Calculated properties

compound & system & theory & remark & result \\
\hline
Lu-doped polar orthorhombic Hf0.5Zr0.5O2 (Pca2₁) with Lu on 6.25% of cation sites and charge-compensating vacancies on 1.56% of O sites & fully relaxed Hf15Zr15Lu2O63 supercell, one special quasi-random structure & r²SCAN & - & average clamped static dielectric constant 23.3; ε11^S (static, a = long axis) 20.2; ε22(0), electronic plus ionic, at fixed strain 24.8; static k value along the polar c axis at fixed strain 24.8 \\
ZrO2 (Pca2₁) doped with Ge at 3.12% of the cation sublattice & fully relaxed Zr31GeO64 supercell, one special quasi-random structure & GGA-PBEsol & - & average clamped static dielectric constant 26.7; ε11^S (static, a = long axis) 22.3; ε22(0), electronic plus ionic, at fixed strain 29.3; static k value along the polar c axis at fixed strain 28.5 \\
(111) MgO/BeO superlattice in the rock-salt structure & 3/1 cation-plane sequence, zero-stress C2/m monodomain, pseudocubic convention a ≤ b ≤ c, fixed-strain response at 0 K & GGA-PBEsol & not checked against measurements; the rock-salt cell is probably only metastable; r2SCAN+rVV10 misses the rise in permittivity seen in real (Be,Mg)O films & average static dielectric constant 11.5; static εr normal to the layers 11.4; a-axis static dielectric constant 8.89; static relative permittivity along the b axis 12.9; total (ionic + electronic) dielectric constant in the c direction 12.9 \\
12.5 cat.% Al-doped tetragonal (P42/nmc) HfO2 with charge-compensating vacancies on 3.12% of the oxygen sites and the dopants filling consecutive cation planes perpendicular to the c axis of the polar phase & no applied stress or strain, modeled with a Hf28Al4O62 cell & GGA-PBEsol & the same calculation in r2SCAN+rVV10 missed its lab check; the tetragonal cell is distorted, and is tetragonal only on average & average clamped static dielectric constant 24.7; lowest principal static dielectric constant at constant strain 17.4; intermediate principal static dielectric constant at constant strain 25.6; largest principal static εr at constant strain 31.2 \\
tetragonal P42/nmc HfO2 with Ce substituting 9.38% of the cations & fully relaxed Hf29Ce3O64 supercell, one special quasi-random structure & GGA-PBEsol & the same calculation in r2SCAN+rVV10 missed its lab check; functionals disagree widely & average clamped static dielectric constant 64.7; lowest principal static dielectric constant at constant strain 21.2; intermediate principal static dielectric constant at constant strain 77.9; largest principal static εr at constant strain 94.9 \\
polar orthorhombic (Pca21) Hf0.5Zr0.5O2 with La on 6.25% of the cation sites and P on 6.25% of the cation sites & stress-free, one quasi-random Hf14Zr14La2P2O64 cell & r²SCAN & the polar phase is strongly distorted; a more distorted form of the stress-free polar phase is lower; linear only in small fields & average clamped static dielectric constant 35.7; ε11^S (static, a = long axis) 21.6; ε22(0), electronic plus ionic, at fixed strain 32.6; static k value along the polar c axis at fixed strain 52.9 \\
anatase TiO2:Ga,Ta (4 Ga and 4 Ta at Ti sites, 8-formula-unit cell) & space group P2/c, lowest-energy configuration sampled, fully relaxed at zero pressure, a ≤ b in the parent anatase frame, single domain, strain held fixed, 0 K & DFT-LDA & the same calculation in r2SCAN+rVV10 missed its lab check & average static dielectric constant 14.3; a-axis static dielectric constant 14.5; static relative permittivity along the b axis 14.5; total (ionic + electronic) dielectric constant in the c direction 13.7 \\
perovskite phase of PbTiO3 & (001) film at +1% biaxial strain, space group Amm2, pseudocubic axes a ≤ b, single domain at 0 K and fixed strain & GGA-PBEsol & the same calculation in r2SCAN+rVV10 missed its lab check; the cell is polar, so this may be a frozen ferroelectric's response & average static dielectric constant 201; through-thickness static relative permittivity 172; a-axis static dielectric constant 215; static relative permittivity along the b axis 215; total (ionic + electronic) dielectric constant in the c direction 172 \\
ZrO2 (Pca2₁) doped with Ce at 12.5% of the cation sublattice & (001) film, in-plane biaxial strain 0%, a single quasi-random Zr28Ce4O64 configuration & r2SCAN+rVV10 & not checked against measurements & average clamped static dielectric constant 28.0; εzz^S (static, z along the film normal) 31.6; direction-averaged optical permittivity 5.31; ε11^S (static, a = long axis) 23.3; ε22(0), electronic plus ionic, at fixed strain 28.9; static k value along the polar c axis at fixed strain 31.6 \\
TiO2:Sn (rutile, 1 Sn_Ti in 8 f.u.) & coherent (110) film at -2% biaxial strain, one C2/m domain, ideal rutile axes chosen so that a ≤ b, 0 K, strain held constant & DFT-LDA & the same calculation in r2SCAN+rVV10 missed its lab check; undoped rutile TiO2 comes out much too soft & average static dielectric constant 73.3; through-thickness static relative permittivity 98.4; a-axis static dielectric constant 76.7; static relative permittivity along the b axis 76.7; total (ionic + electronic) dielectric constant in the c direction 66.6 \\
Mg-doped m-HfO2 (P21/c), 9.38 cat% Mg, with 4.69% compensating O vacancies & fully relaxed Hf29Mg3O61 supercell, one special quasi-random structure & GGA-PBEsol & - & average clamped static dielectric constant 17.1; lowest principal static dielectric constant at constant strain 14.9; intermediate principal static dielectric constant at constant strain 17.8; largest principal static εr at constant strain 18.5 \\
monoclinic (P21/c) ZrO2 with Nd on 12.5% of the cation sites and compensating vacancies on 3.12% of the O sites & stress-free, one quasi-random Zr28Nd4O62 cell & DFT-LDA & - & average clamped static dielectric constant 19.6; lowest principal static dielectric constant at constant strain 16.8; intermediate principal static dielectric constant at constant strain 20.2; largest principal static εr at constant strain 21.9 \\
monoclinic (P21/c) ZrO2 with In on 12.5% of the cation sites and Nb on 12.5% of the cation sites & stress-free, one quasi-random Zr24In4Nb4O64 cell & GGA-PBEsol & - & average clamped static dielectric constant 22.0; lowest principal static dielectric constant at constant strain 17.6; intermediate principal static dielectric constant at constant strain 23.4; largest principal static εr at constant strain 25.1 \\
monoclinic HfO2 (P21/c) & coherent with the (111) plane of the polar phase at +2% biaxial strain, in its own most stable orientation & r2SCAN+rVV10 & not checked against measurements & average clamped static dielectric constant 18.4; ε⊥ at constant strain (long axis ≈55°, twofold axis ≈55° to the film normal, normal within the obtuse monoclinic angle) 19.2; direction-averaged optical permittivity 4.72; lowest principal static dielectric constant at constant strain 15.3; intermediate principal static dielectric constant at constant strain 19.4; largest principal static εr at constant strain 20.3 \\
Te-doped anatase TiO2 (2 Te replacing Ti per 8 f.u.) & stress-free P-1 structure, single quasirandom configuration, ideal anatase frame with a ≤ b, single-domain state at fixed strain and 0 K & DFT-LDA & the same calculation in r2SCAN+rVV10 missed its lab check & average static dielectric constant 40.3; a-axis static dielectric constant 25.1; static relative permittivity along the b axis 54.2; total (ionic + electronic) dielectric constant in the c direction 41.5 \\
perovskite phase of BaTiO3 & (001) film clamped to the lattice of SrRuO3, space group P4mm, pseudocubic axes a ≤ b, single domain at 0 K and fixed strain & DFT-LDA & the same calculation in r2SCAN+rVV10 missed its lab check; the cell is polar, so this may be a frozen ferroelectric's response & average static dielectric constant 80.6; through-thickness static relative permittivity 26.1; a-axis static dielectric constant 108; static relative permittivity along the b axis 108; total (ionic + electronic) dielectric constant in the c direction 26.1 \\